CdAl2O4 (P-42m, No. 111); DFT (PBEsol); long-wavelength refractive index (mean over directions) 1.823
Sr2Sn (Fm-3m, No. 225); DFT (r2SCAN); lattice constant a 8.011 Å; density 3.798 g/cm³; mean distance to the nearest neighbour 3.469 Å; shortest distance from Sr to its first shell of neighbours 3.469 Å; longest distance from Sr to its first shell of neighbours 3.469 Å; vs experiment: Sr2Sn (NiSiTi type, Pnma): density = 4.29 g/cm³ (X-ray diffraction)
Ti2Cr (Cmcm, No. 63); optB86b-vdW; density of states within about 0.2 eV of the Fermi level 1.411 states/eV per atom
Li2Ge4Sb5As (Cm); optB88-vdW (remark: doubtful: it includes the strain energy of another functional's geometry); energy of formation -0.04 eV/atom
KBaSb (F-43m, No. 216); SCAN; energy of formation -0.89 eV/atom
MgHg2O3 (Pmm2, No. 25); SevenNet-l3i5 (machine-learned potential) (remark: without LO-TO splitting); top optical phonon 485 cm-1
Ca4SbTe2Cl (I4/mmm, No. 139); DFT (r2SCAN); volume 31.3 Å³/atom
NbPdGe (P-6m2); SCAN+rVV10; volume 15.5 Å³/atom
Mn4GaAl (Cmmm, No. 65); DFT (PBEsol); volume 11.2 Å³/atom
Nb2Ag (I4/mmm, No. 139); PET-OMAD-S (machine-learned potential) (remark: doubtful: the cell is unstable against strain in DFT); elastic constant C11 264.4 GPa; elastic constant C12 90.38 GPa; elastic constant C13 125.2 GPa; elastic constant C33 208.5 GPa; elastic constant C44 66.49 GPa
HgPbS2 (P-4m2, No. 115), at 1 GPa; DFT (r2SCAN); volume 30.0 Å³/atom
CaMg3Se4 (Cm, No. 8); MACE-MPA-0 (machine-learned potential); volume 29.2 Å³/atom
ZnLaPtAu (R3m, No. 160); PET-MAD-S 1.6 (machine-learned potential); energy of formation -0.86 eV/atom
RbMgSb (P4/nmm, No. 129); hybrid DFT (HSE06); calculated smallest direct gap 1.691 eV
Y2Pt3PdZn2 (P3m1, No. 156); DFT (r2SCAN); density 11.20 g/cm³; mean distance to the nearest neighbour 2.697 Å; lattice constant a 4.364 Å; lattice constant c 8.993 Å; mean distance from the Zn site to its 6 nearest neighbours 2.627 Å
In4GaAl3P8 (P-4m2, No. 115); BLYP; volume 24.6 Å³/atom
Tl2AgIrCl6 (P-3m1, No. 164); DFT (LDA); calculated smallest direct gap 1.884 eV
MoPt2Cu (P4/mmm); hybrid DFT (HSE06); elastic Debye temperature 369.8 K
CaMgIn (P4/nmm, No. 129), at 2 GPa; DFT (r2SCAN); volume 26.5 Å³/atom
SnB2TiS6 (R-3, No. 148); hybrid DFT (HSE06); calculated band gap 1.02 eV
YAg5As (P4/mmm, No. 123); DFT (LDA); density of states within about 0.2 eV of the Fermi level 0.456 states/eV per atom
NaGaS2 (P-3m1, No. 164); DFT (PBEsol); static permittivity 16.2
Cs4AuAgAs2 (C2/m, No. 12); PET-MAD-S 1.6 (machine-learned potential); volume 36.7 Å³/atom
BaSrLa4Ca2O10 (I422, No. 97); TASK; hole mass (harmonic mean over directions) 4.395 m_e
LiCuSe (F-43m, No. 216), on the lattice of LiCuS; hybrid DFT (HSE06); calculated smallest direct gap 2.200 eV
Mg2Zn5Te7 (R3m); SOGGA; calculated band gap 1.38 eV
CdAu5Ag2 (Immm); HSE12s; volume 17.9 Å³/atom
Rb2LiTcO4 (I-4, No. 82); DFT (PBEsol) (remark: doubtful); static permittivity 10.3
In4PAs2Sb (P-4m2, No. 115); PET-OMat-S (machine-learned potential) (remark: without LO-TO splitting); top optical phonon 273 cm-1
chalcopyrite MgSiP2 (I-42d); DFT (PBEsol); shear modulus (Hill average) 31.98 GPa; Young's modulus (Hill average) 84.11 GPa; elastic constant C11 123.9 GPa; elastic constant C12 54.76 GPa; elastic constant C13 65.47 GPa
BaBi2S4 (Cmcm, No. 63), on the lattice of SrBi2S4; DD-r²SCANH+SOC; calculated smallest direct gap 0.828 eV
CsRbAuSb (P21/m), on the lattice of CsRbAgSb; DFT (r2SCAN) (remark: doubtful); mean electronic relative permittivity 6.399; long-wavelength refractive index (mean over directions) 2.530